First-principles data

Formula; Symmetry; System; Functional; Energy relative to the unstrained structure [meV atom⁻¹]; Average in-plane stress (σ_xx + σ_yy)/2 (tensile > 0) [GPa]
SiO2; Ama2; -1% (100) biaxial strain; PBEsol; 0.906; -0.578